We ran PBEsol+DMFT on Mn3Al8CdSi (P1) (close pair) and found that its maximum dynamically screened moment of a d shell in the paramagnetic state is 1.286 μB and its largest instantaneous d-shell magnetic moment is 2.284 μB. We ran PBEsol+DMFT on Ta<sub>2</sub>NbGe<sub>2</sub> (P4/mbm) and found that its maximum dynamically screened moment of a d shell in the paramagnetic state is 0.106 μB, its largest instantaneous d-shell magnetic moment is 1.715 μB and its quasiparticle mass enhancement is 1.043. When substitutional boron on the carbon site (B<sub>C</sub>) in Mn<sub>3</sub>SnC (Pm-3m) (1 of 7 replaced) is calculated with PBEsol+DMFT, the maximum dynamically screened moment of a d shell in the paramagnetic state is 1.327 μB and the largest instantaneous d-shell magnetic moment is 2.291 μB. We ran PBEsol+DMFT on a neutral Na vacancy (site 1 of 2) in Na2MnSnSe4 (P-4) (32-atom cell) and found that its maximum dynamically screened moment of a d shell in the paramagnetic state is 4.791 μB and its largest instantaneous d-shell magnetic moment is 4.813 μB. When HfZrCo2Zn (Imm2) is calculated with PBEsol+DMFT, the maximum dynamically screened moment of a d shell in the paramagnetic state is 0.144 μB, the largest instantaneous d-shell magnetic moment is 1.419 μB and the quasiparticle mass enhancement is 1.194. When substitutional phosphorus on the copper site (P<sub>Cu</sub>) in CuSiO<sub>3</sub> (copper metasilicate) (Pmma) (1 of 6 replaced) is calculated with PBEsol+DMFT (remark: not the ground state), the maximum dynamically screened moment of a d shell in the paramagnetic state is 0.884 μB and the largest instantaneous d-shell magnetic moment is 0.954 μB. When the (110) surface of RuRh2Co (P4/mmm) (5.6 Å film) is calculated with PBEsol+DMFT, the maximum dynamically screened moment of a d shell in the paramagnetic state is 1.357 μB, the largest instantaneous d-shell magnetic moment is 1.826 μB and the quasiparticle mass enhancement is 2.558. We ran PBEsol+DMFT on substitutional zinc on the iron site (Zn<sub>Fe</sub>) in FeRhCu<sub>2</sub> (I-4m2) (1 of 8 replaced) and found that its maximum dynamically screened moment of a d shell in the paramagnetic state is 2.578 μB and its largest instantaneous d-shell magnetic moment is 2.786 μB. We ran PBEsol+DMFT on Hf<sub>2</sub>VN<sub>3</sub> (P-3m1) and found that its maximum dynamically screened moment of a d shell in the paramagnetic state is 1.711 μB and its largest instantaneous d-shell magnetic moment is 2.300 μB. When Hf<sub>2</sub>Nb<sub>4</sub>C<sub>3</sub> (C2/m) is calculated with PBEsol+DMFT, the maximum dynamically screened moment of a d shell in the paramagnetic state is 0.058 μB, the largest instantaneous d-shell magnetic moment is 1.687 μB and the quasiparticle mass enhancement is 1.055. When σ-Ni2P2O7 (P21/c) is calculated with PBEsol+DMFT (remark: not the ground state), the maximum dynamically screened moment of a d shell in the paramagnetic state is 1.897 μB and the largest instantaneous d-shell magnetic moment is 1.924 μB. When Ti<sub>5</sub>NbZn<sub>6</sub>(001) (Immm) (11.9 Å thick layer) is calculated with PBEsol+DMFT, the maximum dynamically screened moment of a d shell in the paramagnetic state is 0.957 μB, the largest instantaneous d-shell magnetic moment is 1.948 μB and the quasiparticle mass enhancement is 1.498. When substitutional rhodium on the titanium site (Rh<sub>Ti</sub>) in C54 titanium disilicide (Fddd) (Rh doping level: 12.5%) is calculated with PBEsol+DMFT, the maximum dynamically screened moment of a d shell in the paramagnetic state is 0.122 μB and the largest instantaneous d-shell magnetic moment is 1.643 μB. When TiFePt<sub>2</sub>(100) (I4/mmm) (3.8 Å thick layer) is calculated with PBEsol+DMFT, the maximum dynamically screened moment of a d shell in the paramagnetic state is 2.696 μB and the largest instantaneous d-shell magnetic moment is 2.851 μB. When Fe<sub>2</sub>CoNi<sub>4</sub>(110) (I4/mmm) (3.5 Å thick layer) is calculated with PBEsol+DMFT, the maximum dynamically screened moment of a d shell in the paramagnetic state is 2.814 μB and the largest instantaneous d-shell magnetic moment is 2.926 μB. When Sc<sub>3</sub>RuGa<sub>2</sub>Al<sub>3</sub> (P-62m) is calculated with PBEsol+DMFT, the maximum dynamically screened moment of a d shell in the paramagnetic state is 0.062 μB, the largest instantaneous d-shell magnetic moment is 1.422 μB and the quasiparticle mass enhancement is 1.030. When Fe<sub>14</sub>CoPt (Pm-3m) is calculated with PBEsol+DMFT, the maximum dynamically screened moment of a d shell in the paramagnetic state is 2.148 μB and the largest instantaneous d-shell magnetic moment is 2.538 μB. When TaCo<sub>4</sub>Al<sub>3</sub>(100) (I4/mmm) (6.1 Å thick layer) is calculated with PBEsol+DMFT, the maximum dynamically screened moment of a d shell in the paramagnetic state is 0.352 μB, the largest instantaneous d-shell magnetic moment is 1.426 μB and the quasiparticle mass enhancement is 1.501. When substitutional aluminum on the manganese site (Al<sub>Mn</sub>) in MnTe<sub>2</sub> (manganese ditelluride) (P-3m1) (1 of 9 replaced) is calculated with PBEsol+DMFT, the maximum dynamically screened moment of a d shell in the paramagnetic state is 3.281 μB and the largest instantaneous d-shell magnetic moment is 3.483 μB. When substitutional tin on the vanadium site (Sn<sub>V</sub>) in CV<sub>2</sub> (P-3m1) (Sn doping level: 16.7%) is calculated with PBEsol+DMFT, the maximum dynamically screened moment of a d shell in the paramagnetic state is 0.149 μB and the largest instantaneous d-shell magnetic moment is 1.789 μB. We ran PBEsol+DMFT on a slab cut parallel to the (10-10) plane of CoPt (roughly 9 Å in thickness, outermost Pt sites occupied by Al) and found that its maximum dynamically screened moment of a d shell in the paramagnetic state is 1.408 μB, its largest instantaneous d-shell magnetic moment is 1.817 μB and its quasiparticle mass enhancement is 2.861. We ran PBEsol+DMFT on CaRu<sub>4</sub>Ge<sub>6</sub> (I-42m) and found that its maximum dynamically screened moment of a d shell in the paramagnetic state is 0.073 μB, its largest instantaneous d-shell magnetic moment is 1.447 μB and its quasiparticle mass enhancement is 1.106. We ran PBEsol+DMFT on substitutional germanium on the aluminum site (Ge<sub>Al</sub>) (10-fold site) in LaMn<sub>4</sub>Al<sub>8</sub> (C2/m) (1 of 16 replaced) (remark: not the ground state) and found that its maximum dynamically screened moment of a d shell in the paramagnetic state is 2.309 μB and its largest instantaneous d-shell magnetic moment is 2.837 μB. When NaLiMnI<sub>2</sub>Br<sub>2</sub> (C2) is calculated with PBEsol+DMFT, the maximum dynamically screened moment of a d shell in the paramagnetic state is 4.857 μB and the largest instantaneous d-shell magnetic moment is 4.872 μB. We ran PBEsol+DMFT on La<sub>2</sub>Ru<sub>2</sub>Zn (Immm) and found that its maximum dynamically screened moment of a d shell in the paramagnetic state is 0.171 μB, its largest instantaneous d-shell magnetic moment is 1.492 μB and its quasiparticle mass enhancement is 1.214. We ran PBEsol+DMFT on a neutral zirconium vacancy (V<sub>Zr</sub>) (site 2 of 3) in Zr<sub>3</sub>CrAl<sub>2</sub>C<sub>2</sub> (P3m1) (supercell of 32 atoms) and found that its maximum dynamically screened moment of a d shell in the paramagnetic state is 1.905 μB and its largest instantaneous d-shell magnetic moment is 2.582 μB. We ran PBEsol+DMFT on Pd3Ga (P63/mmc) and found that its maximum dynamically screened moment of a d shell in the paramagnetic state is 0.021 μB, its largest instantaneous d-shell magnetic moment is 0.705 μB and its quasiparticle mass enhancement is 1.047. We ran PBEsol+DMFT on Ti<sub>2</sub>MnFe(110) (Fm-3m) (6.2 Å thick layer) and found that its maximum dynamically screened moment of a d shell in the paramagnetic state is 2.334 μB and its largest instantaneous d-shell magnetic moment is 2.864 μB. When Hf₂Zr₂MoWIr₂ (P-4m2, No. 115) is calculated with PBEsol+DMFT, the maximum dynamically screened moment of a d shell in the paramagnetic state is 0.195 μB, the largest instantaneous d-shell magnetic moment is 1.690 μB and the quasiparticle mass enhancement is 1.042. We ran PBEsol+DMFT on PdPt2Al (P4/mmm) and found that its maximum dynamically screened moment of a d shell in the paramagnetic state is 0.057 μB, its largest instantaneous d-shell magnetic moment is 0.787 μB and its quasiparticle mass enhancement is 1.030. When substitutional potassium on the calcium site (K<sub>Ca</sub>) in BaSrCaFeO<sub>6</sub> (F-43m) (1 of 4 replaced) is calculated with PBEsol+DMFT, the maximum dynamically screened moment of a d shell in the paramagnetic state is 2.862 μB and the largest instantaneous d-shell magnetic moment is 3.129 μB. We ran PBEsol+DMFT on the (010) surface of FePd3Cu (Cmcm) (8.9 Å film) and found that its maximum dynamically screened moment of a d shell in the paramagnetic state is 2.983 μB and its largest instantaneous d-shell magnetic moment is 3.087 μB.